DFT results

Al5PSb4 (R3m) / vdW-DF2 / Hill-averaged shear modulus GH: 28.77 GPa / E_Hill: 71.05 GPa / second-order elastic constant C11: 85.74 GPa / second-order elastic constant C12: 26.15 GPa / second-order elastic constant C13: 20.37 GPa / second-order elastic constant C33: 96.58 GPa
Cs2PdClBr3 (Amm2) / vdW-DF3-opt1 (remark: doubtful) / electron band mass: 0.91 m_0
NbGaF6 (P312) / GGA-PBEsol / E_form: -2.8 eV/atom
Y3OsZn2 (P4/mmm) / r²SCAN / E_form: -0.3 eV/atom